Computed values

With EAM (force field), we obtain for Fe<sub>2</sub>Pt<sub>3</sub>Ni<sub>2</sub> (No. 8) ((010)-plane biaxial strain: -3%) an energy relative to the unstrained cell of 16.38 meV/atom and a mean in-plane stress, positive in tension of -6.953 GPa. Calculations on PuOs2 (P63/mmc) (+1.5% shear strain between [1-100] and [11-20]) with PET-OMat-S (machine-learned potential) yield an energy relative to the unstrained cell of 0.547 meV/atom and a shear stress of 0.640 GPa. With CHGNet 0.3.0+D3(BJ) (machine-learned potential), we obtain for Sb2Te3 (P-3m1) (+3% uniaxial strain along [1-100], other dimensions held) an energy relative to the unstrained cell of 3.095 meV/atom and a uniaxial stress, positive in tension of 1.077 GPa. With r2SCAN, we obtain for TaOsAgO6 (P312) (+2% biaxial strain in the (0001) plane) (remark: doubtful) an energy relative to the unstrained cell of 8.679 meV/atom. With r2SCAN, we obtain for SnSiGeO6 (P1) (+2.4% biaxial strain in the (010) plane) an energy relative to the unstrained cell of 2.339 meV/atom and a mean in-plane stress, positive in tension of 1.361 GPa. With PET-OMat-S (machine-learned potential), we obtain for MgLa<sub>4</sub>Ag<sub>2</sub>Zn (No. 166) (uniaxial [0001] strain of -0.5%) an energy relative to the unstrained cell of 0.139 meV/atom and a uniaxial stress, positive in tension of -0.318 GPa. Calculations on Sc<sub>2</sub>S<sub>2</sub>Se (No. 71) ([001], [100] shear strain component = +4.5%) with PET-MAD-S 1.6 (machine-learned potential) yield an energy relative to the unstrained cell of 6.338 meV/atom and a shear stress of 1.983 GPa. With r2SCAN+D3(BJ)-ATM, we obtain for SC16 GaAs (Pa-3) (+2.4% biaxial strain in the (001) plane, other dimensions held) an energy relative to the unstrained cell of 12.23 meV/atom and a mean in-plane stress, positive in tension of 3.738 GPa. With r2SCAN, we obtain for AgAuZnSiS4 (I-4) (+1% biaxial strain in the (001) plane) an energy relative to the unstrained cell of 0.875 meV/atom and a mean in-plane stress, positive in tension of 0.694 GPa. Calculations on Mg<sub>4</sub>ZnHgAs<sub>4</sub> (No. 156) (uniaxial [0001] strain of -3%) with PET-MAD-S 1.6+D3(BJ) (machine-learned potential) yield an energy relative to the unstrained cell of 5.617 meV/atom and a uniaxial stress, positive in tension of -2.925 GPa. Calculations on CuAuInAlTe<sub>4</sub> (No. 82) ((110)-plane biaxial strain: +1.6%) with optPBE-vdW yield an energy relative to the unstrained cell of 3.604 meV/atom and a mean in-plane stress, positive in tension of 1.161 GPa. With PET-OMat-S (machine-learned potential), we obtain for W<sub>2</sub>Pt<sub>4</sub>Ni<sub>3</sub> (No. 12) (uniaxial [100] strain of +1.2%) an energy relative to the unstrained cell of 1.328 meV/atom and a uniaxial stress, positive in tension of 2.499 GPa.